DFT results

1. CH3N(C)CHCN(CH2)CH3/Co(0001): rev-vdW-DF2 (remark: this method missed its lab check) formation energy (against CH4(g), NH3(g) and H2(g)) 6.63 eV